* substitutional F at the O site in a-InGaZnO with In:Ga:Zn = 1:1:2, charge state +1, fluoride ion, bond lengths F–Zn 2.10 Å, F–In 2.16 and 2.30 Å: r2SCAN (remark: a learned potential made the glass) harmonic wavenumber of the highest localised defect vibration (host immobilised) 348 cm^-1, Bader partial charge on that fluorine -0.80 e
* interstitial O in amorphous InGaZnO4 of low density (5.53 g/cm³), charge -2, as an oxide ion, with O bonded to Ga at 1.90 Å, In at 2.03 Å, In at 2.11 Å: r2SCAN (remark: a learned potential made the glass) harmonic wavenumber of the highest localised defect vibration (host immobilised) 656 cm^-1, Bader partial charge on that oxygen -1.30 e
* substitutional F on the O site in amorphous In-Ga-O (In:Ga = 1:2), charge -1, as a fluoride ion, with two electrons trapped near it, with F bonded to Ga at 1.98 Å, Ga at 2.04 Å: r2SCAN (remark: a learned potential made the glass) harmonic wavenumber of the highest localised defect vibration (host immobilised) 365 cm^-1, Bader partial charge on that fluorine -0.81 e
* interstitial Cl in amorphous In-Ga-Zn oxide (In:Ga:Zn = 2:1:1), charge -1, as a chloride ion, with Cl bonded to In at 2.58 Å, In at 2.65 Å: r2SCAN (remark: a learned potential made the glass) harmonic wavenumber of the highest localised defect vibration (host immobilised) 205 cm^-1, Bader partial charge on that chlorine -0.65 e
* substitutional F on the O site in amorphous In-Zn-O (In:Zn = 1:2), charge -1, as a fluoride ion, with two electrons trapped near it, with F bonded to Zn at 2.10 Å, Zn at 2.15 Å, In at 2.22 Å: r2SCAN (remark: a learned potential made the glass; in a larger cell the conduction band may take its electrons) harmonic wavenumber of the highest localised defect vibration (host immobilised) 328 cm^-1, Bader partial charge on that fluorine -0.81 e
* oxygen interstitial (O_i) in a-In-Ga-Zn-O with In:Ga:Zn = 1:3:6, charge -2, as an oxide ion, with O bonded to Zn at 1.93 Å, Zn at 1.94 Å, Zn at 2.01 Å, Zn at 2.34 Å: r2SCAN (remark: a learned potential made the glass) harmonic wavenumber of the highest localised defect vibration (host immobilised) 542 cm^-1, Bader partial charge on that oxygen -1.28 e
* substitutional Cl at the O site in a-InGaZnO with In:Ga:Zn = 1:2:1, charge +1, as a chloride ion, with Cl bonded to Zn at 2.35 Å, Zn at 2.44 Å, Zn at 2.49 Å: r2SCAN (remark: a learned potential made the glass) harmonic wavenumber of the highest localised defect vibration (host immobilised) 238 cm^-1, Bader partial charge on that chlorine -0.66 e
* substitutional N at the O site in a-InGaZnO with In:Ga:Zn = 3:1:1, charge -1, as a nitride ion, with N bonded to Ga at 1.84 Å, Ga at 1.85 Å, In at 2.14 Å: r2SCAN (remark: a learned potential made the glass; in a larger cell the conduction band may take its electrons) harmonic wavenumber of the highest localised defect vibration (host immobilised) 748 cm^-1, Bader partial charge on that nitrogen -1.56 e
* substitutional F on the O site in amorphous Ga-Zn-O (Ga:Zn = 1:5), defect charge +1, fluoride anion with Zn–F bonds of 2.07 Å, 2.12 Å and 2.19 Å: r2SCAN (remark: a learned potential made the glass) harmonic wavenumber of the highest localised defect vibration (host immobilised) 288 cm^-1, Bader partial charge on that fluorine -0.80 e
* fluorine interstitial (F_i) in a-In-Ga-Zn-O with In:Ga:Zn = 5:1:6, charge: -1, species: fluoride, F neighbors: Zn 1.98 Å, Zn 2.02 Å: r2SCAN (remark: a learned potential made the glass) harmonic wavenumber of the highest localised defect vibration (host immobilised) 390 cm^-1, Bader partial charge on that fluorine -0.80 e
* F on O's site in amorphous In-Ga-Zn oxide (In:Ga:Zn = 1:3:2), charge -1, as a fluoride ion, with two electrons trapped near it, with F bonded to Ga at 1.89 Å, Ga at 2.30 Å: r2SCAN (remark: a learned potential made the glass; the ion has left its site, so it's more like an interstitial near a neutral vacancy) harmonic wavenumber of the highest localised defect vibration (host immobilised) 442 cm^-1, Bader partial charge on that fluorine -0.80 e
* oxygen interstitial (O_i) in a-In-Ga-Zn-O with In:Ga:Zn = 4:1:1, charge -2, as an oxide ion, with O bonded to Ga at 1.93 Å, In at 2.08 Å, In at 2.20 Å, Ga at 2.29 Å: r2SCAN (remark: a learned potential made the glass) harmonic wavenumber of the highest localised defect vibration (host immobilised) 572 cm^-1, Bader partial charge on that oxygen -1.32 e
* chlorine interstitial (Cl_i) in a-In-Ga-Zn-O with In:Ga:Zn = 2:3:1, charge -1, as a chloride ion, with Cl bonded to Zn at 2.39 Å, In at 2.92 Å: r2SCAN (remark: a learned potential made the glass) harmonic wavenumber of the highest localised defect vibration (host immobilised) 217 cm^-1, Bader partial charge on that chlorine -0.69 e
* substitutional Cl on the O site in amorphous Ga-Zn-O (Ga:Zn = 1:2), charge -1, as a chloride ion, with two electrons trapped near it, with Cl bonded to Zn at 2.22 Å, Zn at 2.62 Å, Zn at 2.76 Å: r2SCAN (remark: a learned potential made the glass) harmonic wavenumber of the highest localised defect vibration (host immobilised) 272 cm^-1, Bader partial charge on that chlorine -0.65 e
* substitutional Cl on the O site in amorphous In-Ga-O (In:Ga = 3:1), charge +1, as a chloride ion, with Cl bonded to Ga at 2.29 Å, In at 2.67 Å, In at 2.75 Å: r2SCAN (remark: a learned potential made the glass) harmonic wavenumber of the highest localised defect vibration (host immobilised) 278 cm^-1, Bader partial charge on that chlorine -0.62 e
* substitutional Cl at the O site in a-InGaZnO with In:Ga:Zn = 1:1:4, charge -1, as a chloride ion, with two electrons trapped near it, with Cl bonded to Zn at 2.26 Å, Zn at 2.43 Å, In at 2.80 Å: r2SCAN (remark: a learned potential made the glass; in a larger cell the conduction band may take its electrons) harmonic wavenumber of the highest localised defect vibration (host immobilised) 248 cm^-1, Bader partial charge on that chlorine -0.65 e